## WSSe in R3m
GGA-PBE results
remark: doubtful: it includes the strain energy of another functional's geometry
heat of formation: -0.7 eV atom⁻¹

## rhombohedral LuSc₃AlN₅ in No. 160
MACE-MPA-0 (machine-learned potential) results
heat of formation: -1.8 eV atom⁻¹

## triclinic Si₃GeAs₄SeO in No. 1
GGA-PBEsol results
heat of formation: -0.3 eV atom⁻¹

## rhombohedral MgZnSn₂O₆ in No. 146
GGA-PBE results
remark: doubtful: it includes the strain energy of another functional's geometry
heat of formation: -1.8 eV atom⁻¹

## hexagonal CsBr in No. 194
GGA-PBEsol results
heat of formation: -1.9 eV atom⁻¹
experiment: CsBr (Pm-3m): formation enthalpy = -2.117 eV/atom (298 K)

## trigonal InGa₃SeS₃ in No. 156
PET-OMAD-S+D3(BJ) (machine-learned potential) results
heat of formation: -0.6 eV atom⁻¹

## trigonal CoAlNi in No. 156
vdW-DF-cx results
heat of formation: -0.1 eV atom⁻¹

## trigonal NbMo₂ReS₈ in No. 156
LDA results
remark: doubtful: it includes the strain energy of another functional's geometry
heat of formation: -1.0 eV atom⁻¹

## Mg3InGaO6 in R3m
GGA-PBE results
remark: doubtful: it includes the strain energy of another functional's geometry
heat of formation: -2.3 eV atom⁻¹

## tetragonal Rb₅PH₂ in No. 123
PBE+D3(BJ) results
heat of formation: -0.1 eV atom⁻¹

## CdZrN2 in R-3m
WC results
heat of formation: -1.0 eV atom⁻¹

## 2H-WTe₂
rev-vdW-DF2 results
heat of formation: -0.1 eV atom⁻¹
experiment: WTe2 (Pmn21): formation enthalpy = -38 kJ/mol (single crystal, 298.15 K, fluorine combustion calorimetry)

## trigonal W₂SnReS₈ in No. 156
r2SCAN+D3(BJ) results
remark: doubtful: it includes the strain energy of another functional's geometry
heat of formation: -0.6 eV atom⁻¹

## Ca3Co3In in Pm
GGA-PBE results
heat of formation: 0.1 eV atom⁻¹

## tetragonal Mg₂YPO₂ in No. 139
GGA-PBEsol results
heat of formation: -2.3 eV atom⁻¹

## orthorhombic V₃Cr₃Ga₂ in No. 25
optB88-vdW results
remark: doubtful: it includes the strain energy of another functional's geometry
heat of formation: -0.1 eV atom⁻¹